{"formula": "TaS₂ (tantalum disulfide)", "sg": "Fmm2", "xc": "rVV10", "electronic DOS in a window of about ±0.2 eV centered on the Fermi energy [states/eV per atom]": 0.817, "avg. Fermi velocity vF [10⁵ m/s]": 2.477}
{"formula": "Ag5 Mg1 Sr1", "sg": "I-4m2", "case": "(001)-plane biaxial strain: -0.5%", "xc": "AM05", "electronic DOS in a window of about ±0.2 eV centered on the Fermi energy [states/eV per atom]": 0.395}
{"formula": "ordered Ta₀.₂₅Nb₀.₇₅B", "sg": "Pm-3m", "case": "-0.8% strain applied along the [110] axis", "xc": "DFT-LDA", "electronic DOS in a window of about ±0.2 eV centered on the Fermi energy [states/eV per atom]": 0.217}
{"formula": "Mo2 Ni1 Ti1", "sg": "R-3m", "xc": "r2SCAN-L", "electronic DOS in a window of about ±0.2 eV centered on the Fermi energy [states/eV per atom]": 1.310, "avg. Fermi velocity vF [10⁵ m/s]": 2.578}
{"formula": "Re1 S2 Se4 W2", "sg": "P3m1", "case": "in the ReTi₂S₂Se₄ lattice", "xc": "rev-vdW-DF2", "electronic DOS in a window of about ±0.2 eV centered on the Fermi energy [states/eV per atom]": 0.213}
{"formula": "Li1 Pd2 Pt1", "sg": "P4/mmm", "xc": "MS-PBEl", "electronic DOS in a window of about ±0.2 eV centered on the Fermi energy [states/eV per atom]": 0.731, "avg. Fermi velocity vF [10⁵ m/s]": 4.121}
{"formula": "Cd1 Ni1 Sn2 U2", "sg": "P-6m2", "xc": "DFT (PBEsol)", "electronic DOS in a window of about ±0.2 eV centered on the Fermi energy [states/eV per atom]": 1.535, "spin polarisation near the Fermi level [%]": 32.36, "maximum spin magnetic moment on a single atom [μ_B]": 1.702}
{"formula": "S6 Ti1 V1 Zr1", "sg": "P3m1", "xc": "DFT-LDA", "electronic DOS in a window of about ±0.2 eV centered on the Fermi energy [states/eV per atom]": 0.289, "spin polarisation near the Fermi level [%]": 46.77, "maximum spin magnetic moment on a single atom [μ_B]": 0.977}
{"formula": "Cd8 Ga1 Si1", "sg": "P1", "case": "in the In₈GaSi lattice", "xc": "HSE06 hybrid DFT", "electronic DOS in a window of about ±0.2 eV centered on the Fermi energy [states/eV per atom]": 0.334}
{"formula": "Ag1 Cu1 In1 Te3", "sg": "Cm", "xc": "HSE06 hybrid DFT", "electronic DOS in a window of about ±0.2 eV centered on the Fermi energy [states/eV per atom]": 0.381}
{"formula": "LaPdIn4Ga2", "sg": "P4/mmm", "xc": "LAK", "electronic DOS in a window of about ±0.2 eV centered on the Fermi energy [states/eV per atom]": 0.256}
{"formula": "Cr1 Mn1 V2", "sg": "P4/mmm", "xc": "DFT-LDA", "electronic DOS in a window of about ±0.2 eV centered on the Fermi energy [states/eV per atom]": 0.592, "avg. Fermi velocity vF [10⁵ m/s]": 4.569, "G_Hill [GPa]": 112.4, "VRH Young's modulus [GPa]": 296.5, "C11 [GPa]": 413.5, "C12 [GPa]": 256.2}
{"formula": "B4 C4 La1", "sg": "P-6m2", "case": "(0001)-plane biaxial strain: +1.2%", "xc": "DFT-LDA", "electronic DOS in a window of about ±0.2 eV centered on the Fermi energy [states/eV per atom]": 0.424, "strain energy per atom [meV/atom]": 6.055, "avg. in-plane stress (+ = tension) [GPa]": 6.486}
{"formula": "B2 Mo1 Nb1", "sg": "Amm2", "xc": "HSE06 hybrid DFT", "electronic DOS in a window of about ±0.2 eV centered on the Fermi energy [states/eV per atom]": 0.309, "avg. Fermi velocity vF [10⁵ m/s]": 6.974}
{"formula": "Ga1 Sc1 Si2", "sg": "P-3m1", "xc": "AM05", "electronic DOS in a window of about ±0.2 eV centered on the Fermi energy [states/eV per atom]": 0.310}
{"formula": "h-ditungsten trinitride", "xc": "rVV10", "electronic DOS in a window of about ±0.2 eV centered on the Fermi energy [states/eV per atom]": 0.405}
{"formula": "Cd3 Y1", "sg": "Cmcm", "case": "under 2 GPa", "xc": "r2SCAN meta-GGA", "electronic DOS in a window of about ±0.2 eV centered on the Fermi energy [states/eV per atom]": 0.508}
{"formula": "Cu3Au-type Pt₃In", "case": "-0.8% strain applied along the [110] axis", "xc": "r2SCAN meta-GGA", "electronic DOS in a window of about ±0.2 eV centered on the Fermi energy [states/eV per atom]": 0.718, "avg. Fermi velocity vF [10⁵ m/s]": 4.182, "strain energy per atom [meV/atom]": 0.676, "longitudinal stress in uniaxial tension (+) or compression (−) [GPa]": -1.740}
{"formula": "LaNiSn2", "sg": "Cmcm", "case": "-0.8% biaxial strain in the (001) plane", "xc": "r2SCAN meta-GGA", "electronic DOS in a window of about ±0.2 eV centered on the Fermi energy [states/eV per atom]": 0.451, "strain energy per atom [meV/atom]": 1.463, "avg. in-plane stress (+ = tension) [GPa]": -1.192}
{"formula": "Ge1 Nb1 V2", "sg": "Ama2", "xc": "r2SCAN meta-GGA", "electronic DOS in a window of about ±0.2 eV centered on the Fermi energy [states/eV per atom]": 1.276}
{"formula": "NbFeAs", "sg": "P-62m", "xc": "v2-sregTM", "remark": "not the ground state", "electronic DOS in a window of about ±0.2 eV centered on the Fermi energy [states/eV per atom]": 0.767, "spin polarisation near the Fermi level [%]": -2.59, "maximum spin magnetic moment on a single atom [μ_B]": 1.424}
{"formula": "ScHfN", "sg": "P-6m2", "case": "at 10 GPa", "xc": "LAK", "electronic DOS in a window of about ±0.2 eV centered on the Fermi energy [states/eV per atom]": 0.320}
{"formula": "Al5 Ni3 Rh1 Ru1", "sg": "P4mm", "xc": "BLYP", "electronic DOS in a window of about ±0.2 eV centered on the Fermi energy [states/eV per atom]": 0.438}
{"formula": "Gd1 N1 Sc2 Zn1", "sg": "P4/mmm", "case": "under 10 GPa", "xc": "LDA (VWN)", "electronic DOS in a window of about ±0.2 eV centered on the Fermi energy [states/eV per atom]": 0.747, "spin polarisation near the Fermi level [%]": -19.55, "maximum spin magnetic moment on a single atom [μ_B]": 6.966}